We ran rev-vdW-DF2 on an ordered monolayer of the phosphonic acid C6H7O3P (R-PO(OH)2 → RPO3H* + ½ H2, R = phenyl) on bare Pt(111) (4.28 molecules per nm², 2 per cell) and found that its average number of molecule–surface bonds is 2 per molecule and its mean O_ads–Pt_surf bond length is 2.17 Å.
We ran rev-vdW-DF2 on an ordered monolayer of the amine C6H7N (R-NH2 → RNH2*, R = phenyl) on clean Pd(111) (molecular coverage 5.09 nm⁻², 2 per periodic cell) (remark: r2SCAN+rVV10's magnetism here may be an artefact; not every molecule is bonded to the surface; without spin, though the layer may be magnetic) and found that its average number of molecule–surface bonds is 0.5 per molecule and its adsorbate–substrate bond distance r(N–Pd) is 2.17 Å.